Calculations on ZnMnCl4 (P21/c) with r2SCAN+U+rVV10 yield an atomic volume of 23.2 Å^3/atom. With AMSET (on r2SCAN's bands), we obtain for Ba₇SiN₆ (Pbcn) an electron mobility (μe) in the PD of 41.7 cm²/(V s) and a hole drift mobility in the photodiode of 3.4 cm²/(V s). With r2SCAN's bands fitted to HSE06's (with spin-orbit coupling), we obtain for Li₂Tl₂GeTe₄ (Fmm2) a HSE06 band gap of the underlying bands, including spin–orbit coupling of 0.80 eV. Calculations on La₂SBr₂ (R-3m) with rev-vdW-DF2 yield a net magnetic moment μ of 0.00 μB per atom. With HSE06 hybrid DFT, we obtain for Y₂CuGe₄O₁₂ (P-1) a ΔHf of -2.19 eV atom⁻¹. With r2SCAN meta-GGA, we obtain for CaRh2O4 (Pnma) a ΔHf of -1.66 eV atom⁻¹. With r2SCAN, from the optical spectrum, we obtain for the Lu-Au-Hg compound Lu₂AuHg (Fm-3m) an intraband plasma frequency of 5.87 eV. With r2SCAN+U, we obtain for sodium copper oxide (Na₄CuO₃) (Cc) a bulk modulus B of 52 GPa.